First-principles data

| Crystal | Space group | Case | Theory | Result |
|---|---|---|---|---|
| SnGe₄Te₅ | Cm | +1% strain applied along the [100] axis | DFT (PBEsol) | maximum distance from Te to its first-shell neighbors 3.240 Å; avg. transverse strain ε_T -0.207 % |
| Al₃Cu₂Pd | P4/mmm | biaxially strained by +1.6% in the (001) plane, cell otherwise fixed | r2SCAN meta-GGA | mean density of states in a window of roughly ±0.2 eV centred on E_F 0.235 states/eV per atom; strain-induced change in total energy 6.015 meV atom⁻¹; half-trace of the in-plane stress tensor (compression negative) 4.440 GPa |